Calculated properties

formula	symmetry	system	method	remark	result
Ge	Fd-3m	Cu interstitial at the (111) intrinsic stacking fault, charge state +1, relative to its most stable bulk site	HSE06 on r2SCAN geometries (VASP)	not checked against measurements	site energy at 0.0 Å from the fault center with 6 Ge neighbors -0.117 eV
GaAs	F-43m	substitutional Te on the As sublattice at an anti-phase boundary on (110), slid along the fault plane from the ideal geometry, net charge +1, vs. the equivalent bulk site	r2SCAN (VASP)	not checked against measurements	site energy at 1.1 Å from the fault center with 1 As and 3 Ga neighbors 0.177 eV; site energy at 3.0 Å from the fault center with 4 Ga neighbors 0.005 eV; site energy at 5.0 Å from the fault center with 4 Ga neighbors 0.002 eV; site energy at 7.0 Å from the fault center with 4 Ga neighbors 0.021 eV
SiC	P6_3mc	Ga_Si at a triple Shockley stacking fault (3SSF) of type (5,3) on (0001), 4H polytype, Zhdanov notation read toward the Si face, charge state -1, relative to its bulk h site on the lower-energy side of the polar fault	HSE06 on r2SCAN geometries (VASP)	not checked against measurements; uncertain by about 0.01 eV from the potential step across the fault	site energy at 0.9 Å from the fault center toward the anion face (cubic stacking) 0.139 eV; segregation energy in a hexagonally stacked layer 1.6 Å from the fault centre towards the cation face 0.063 eV